{"formula": "trigonal Pd3HfTe7Se", "sg": "No. 156", "case": "nickel-for-palladium substitution (NiPd) (site 3 of 3), 1/9 substitution", "xc": "GGA-PBEsol", "density of electronic states g(E) within roughly 0.4 eV on either side of the Fermi level [states/eV per atom]": 0.440}
{"formula": "Sc3TiN4", "sg": "Cmmm", "xc": "EV93", "density of electronic states g(E) within roughly 0.4 eV on either side of the Fermi level [states/eV per atom]": 0.198}